DFT results

Q: What does r2SCAN+rVV10//rev-vdW-DF2 give for the elementary step CH3* → CH2* + H* at the Al/Sc-terminated (111) surface of Al3Sc (remark: not checked against measurements)?
A: The ΔrE for separately adsorbed species is -0.38 eV.

Q: What does rev-vdW-DF2//r2SCAN+rVV10 give for the etch reaction ZrF4(s) + 2 PMe3(g) → ZrF4(PMe3)2(g) of ZrF4 in its bulk form in C2/c (remark: only r2SCAN+rVV10 has a lab check's verdict)?
A: The overall reaction energy per removed atom is 0.48 eV.

Q: What does rev-vdW-DF2 give for the band of the symmetric C-H stretch of CH2 bonded to C and N (2 modes per cell) at the reacting site after the step O-H* + Hf(NEtMe)4 → O-Hf(NEtMe)3* + HNEtMe on amorphous SiO2 with a surface OH density of 4.1 nm⁻² (in-plane cell area of 1.5 nm²) (remark: not checked against measurements; one small patch, and a learned potential made the glass; the product may have lower forms)?
A: The integrated IR absorption intensity per cell, polarised along the surface normal is 0.1 km/mol.

Q: What does ωB97M-V/SMD//B3LYP-D4 with no outer waters give for aqueous-phase [Ta(H2NSO3)(OH)4(H2O)] (distorted octahedral, singlet, ligand bound by 1 sulfuryl O; ligand, in any protonation state: sulfamate)?
A: The HOMO level is -10.697 eV, the lowest unoccupied MO energy (orbital may be spatially diffuse) is 0.610 eV, the ΔE_solv (continuum model) is -173.2 kJ mol⁻¹ and the dipole moment is 13.24 D.